Simulation summary

KSbTeO₆ (#149)
functional: r²SCAN
energy above hull (E_hull): 0.0 meV atom⁻¹
cohesive energy (E_coh): 4.02 eV atom⁻¹
density: 4.48 g/cc
formation energy with SOC: -1.485 eV atom⁻¹

K₆EuBr₈ (#225)
functional: r2SCAN+rVV10
K 3p orbital occupancy per atom: 6.0
occupied K 3p band center relative to the valence band maximum: -15.34 eV
Eu 5d orbital occupancy per atom: 1.2
Eu 4f orbital occupancy per atom: 7.0
occupied Eu 4f band center relative to the valence band maximum: -0.03 eV
Br 4p orbital occupancy per atom: 5.7

Cu6Zn3Sn3Se4S8 (Cm), 119Sn Mössbauer spectrum
functional: r²SCAN
average Mössbauer isomer shift (IS) referenced to CaSnO₃ or SnO₂: 1.73 mm/s

K₄Ag₃Cl₁₀ (#139)
functional: r2SCAN+rVV10
heat of formation: -1.4 eV atom⁻¹

Ac(CN2)F (Cmcm)
functional: r²SCAN
nearest-neighbour bond length d(C–N): 1.22 Å
nearest-neighbour bond length d(Ac–F): 2.66 Å

RbInI4 (R3c)
functional: r2SCAN+rVV10
In quadrupolar coupling magnitude: 47.2 MHz
highest zero-field quadrupole resonance frequency of the In nuclei: 7.29 MHz

AgAlGe2O6 (C2/c)
functional: HSE06
calculated Eg^dir: 3.48 eV
calculated band gap in the presence of spin-orbit coupling: 3.21 eV

ordered Hf₀.₇₅Ti₀.₂₅S₂ (#166)
functional: r2SCAN+rVV10
calculated Eg^dir: 0.85 eV
calculated band gap in the presence of spin-orbit coupling: 0.78 eV